DFT results

Q: What does MS2 give for ZrTa3C4 in Pm-3m?
A: The volume is 11.4 Å³ per atom.

Task: estimate the HSE06 hybrid DFT result for tetragonal Ni2RhNb in P4/mmm, No. 123.
Answer: volume 12.8 Å³ per atom

Q: What does r2SCAN+rVV10 give for tetragonal ordered Sc0.6Al0.4N in I-4m2, No. 119?
A: The volume is 12.7 Å³ per atom.

Q: What does optPBE-vdW give for monoclinic ordered CaAl1.5Ga2.5 in Pm, No. 6?
A: The volume is 20.8 Å³ per atom.